DFT results

compound; space group; method; result
HfH; P42/mmc; DFT-r2SCAN; enthalpy of formation -0.44 eV/atom
KSrBiIBr; P4/nmm; r2SCAN, from the optical spectrum; plasma frequency ωp of the free electrons 3.94 eV
NaH3F4; R32; DFT-r2SCAN; static εr 3.9
LiSnSb; F-43m; DFT-r2SCAN; "mass density 5.68 g/cm^3; E_compound − E_competing phases 125 meV atom⁻¹; cohesive energy 2.67 eV/atom; total DOS at the Fermi energy 0.08 per eV per atom"
SnI4; P-43m; r2SCAN+rVV10; magnetic moment per atom 0.00 μB per atom
CsSrAsO4; P21/m; DFT-r2SCAN; enthalpy of formation -2.25 eV/atom
Na7CdPb; F222; DFT-r2SCAN; magnetic moment per atom 0.00 μB per atom
LiInPo2; I-42d; the Wannier-Mott model (on r2SCAN's masses and permittivity); "Wannier exciton Bohr radius aX 53.1 Å; Wannier–Mott exciton Rydberg energy Ry* 0.016 eV"